First-principles data

Formula	Space group	Method	Result	experiment
Na3CuSnSe4	P21/c	r²SCAN+rVV10	gap slope with pressure 39.0 meV/GPa; calculated gap slope with log volume -1.10 eV; calculated least direct gap slope with log volume -1.10 eV; hydrostatic bulk modulus 28.1 GPa	-
TiMnRhGe	F-43m	r2SCAN	gap slope with pressure 6.0 meV/GPa; calculated gap slope with log volume -1.33 eV; calculated least direct gap slope with log volume -0.62 eV; hydrostatic bulk modulus 223 GPa	-
BiMg₂InO₆	No. 146	r2SCAN	gap slope with pressure 29.3 meV/GPa; calculated gap slope with log volume -4.29 eV; calculated least direct gap slope with log volume -4.21 eV; hydrostatic bulk modulus 147 GPa	-
Na₅H₂₉I₂O₂₄	No. 2	r²SCAN+rVV10	gap slope with pressure -67.3 meV/GPa; calculated gap slope with log volume 1.41 eV; calculated least direct gap slope with log volume 1.44 eV; hydrostatic bulk modulus 20.9 GPa	-
type-I clathrate Sn	-	r2SCAN	gap slope with pressure 80.0 meV/GPa; calculated gap slope with log volume -2.98 eV; calculated least direct gap slope with log volume -3.02 eV; hydrostatic bulk modulus 37.3 GPa	Sn (I41/amd): bulk modulus 58.2 GPa (cast)
minrecordite CaZn(CO₃)₂	-	r2SCAN	gap slope with pressure 24.8 meV/GPa; calculated gap slope with log volume -2.50 eV; hydrostatic bulk modulus 101 GPa	-
V₄SiTe₄S₄	No. 216	r2SCAN	gap slope with pressure -30.2 meV/GPa; calculated gap slope with log volume 1.25 eV; calculated least direct gap slope with log volume 0.82 eV; log moment slope with log volume 1.36; hydrostatic bulk modulus 41.5 GPa	-
Y4Sc2C3S3	C2/c	r2SCAN	gap slope with pressure -22.3 meV/GPa; calculated gap slope with log volume 2.56 eV; calculated least direct gap slope with log volume 2.44 eV; hydrostatic bulk modulus 115 GPa	-